crystal & system & functional & remark & I$_{IR}$ per cell (E ⊥ surface) [km/mol] \\
\hline
(101) surface of α-cristobalite SiO$_2$ with 4.9 Q³ silanols/nm² & band of the Si-O stretch of OH bonded to Si (mixed with the motion of the slab's own bonds; bend of OH bonded to Si; the lower in wavenumber of 2 such; 2 modes per cell) at the reacting site after the step Mg-O-H* + HfCl4 → Mg-O-HfCl3* + HCl (earlier: MgCp2 binds at O-H and loses Cp as CpH, then H2O replaces the grafted group's Cp with OH, releasing CpH), A$_{cell}$ = 1.6 nm² & DFT-PBEsol & not checked against measurements; the product may have lower forms & 250 \\